Computed values

LaPtAs in I4_1md, +3% biaxial strain in the (110) plane by WC -> calculated bandgap energy 0.0 eV
GaIn3PAs3 in Cm by HSE06 hybrid DFT -> calculated bandgap energy 0.6 eV
Ta3Mo5 in C2 by HSEsol -> calculated bandgap energy 0.0 eV
Au3Cu in Pmm2 by HSE06 hybrid DFT -> calculated bandgap energy 0.0 eV [experiment: Au3Cu (ordered L1_2, Pm-3m): band gap 0 eV (metallic, no gap)]